formula; symmetry; case; method; remark; Seebeck coefficient at 600 K and a carrier concentration of 1e+18 cm⁻³ [μV K⁻¹]; Seebeck coefficient at 600 K and a carrier concentration of 1e+19 cm⁻³ [μV K⁻¹]; Seebeck coefficient at 600 K and a carrier concentration of 1e+20 cm⁻³ [μV K⁻¹]; Seebeck coefficient at 600 K and a carrier concentration of 1e+21 cm⁻³ [μV K⁻¹]
tetragonal PtCs2H4; P42/mnm, #136; hole carriers; r2SCAN + spin-orbit coupling; The holes are so heavy that they may hop rather than move in bands, which the calculation assumes; 812; 613; 414; 212